DFT (r2SCAN) predicts that heavily Al-doped GaN (P6₃mc) at a doping level of 6.1×10²⁰ cm⁻³ (1.39% of Ga replaced) (periodic charge-neutral doping, pristine r2SCAN lattice constants, SOC not included) (remark: not checked against measurements) has a host-band free-carrier count per dopant of 0.00.